Simulation summary

According to DFT (r2SCAN), Ge₄LaSc₂ (space group Immm) has a R(450 nm) of 46 %, a R(550 nm) of 42 %, a R(633 nm) of 48 % and a R(650 nm) of 48 %.